First-principles data

When an extra Ni atom in amorphous SiOₓ with x = 1.5 (charge +1, Fermi level at mid-gap, mean over cells' lowest sites) is calculated with HSE06 on r2SCAN geometries (remark: not checked against measurements; the glass is a bond-switching model; this method may prefer other sites), the solution energy relative to a free Ni atom is -1.06 eV.